Simulation summary

We ran BEEF-vdW on rev-vdW-DF2 geometries on an ordered monolayer of the alkene C13H26O (Ge-H* + R-CH=CH2 → Ge-CH2CH2R*, R = 11-hydroxyundecyl) on hydrogen-terminated germanium (100) 2×1 surface with one hydrogen atom on every dimer atom (packing density 3.13 molecules/nm², 1 per supercell) (remark: this kind of calculation missed its lab check; such changes were mostly too negative) and found that its change in work function on coating (the step in the vacuum level, with no band bending) is -0.26 eV.